Computed values

At the r2SCAN+rVV10 level, orthorhombic antipolar ZrO<sub>2</sub> (space group No. 61, Pbca) containing gadolinium on 12.5% of its cation sites and charge-balancing oxygen vacancies on 3.12% of its O sites (in-plane lattice fixed to the polar phase's (111) plane at -2% biaxial strain, most stable orientation of this phase, one Zr<sub>28</sub>Gd<sub>4</sub>O<sub>62</sub> special quasirandom structure) shows an effective CN of Gd of 7.0, a mean bond length of gadolinium atoms of 2.319 Å, an effective CN of Zr of 6.6, a mean bond length of zirconium atoms of 2.134 Å, an effective CN of O of 3.4 and a mean bond length of oxygen atoms of 2.148 Å.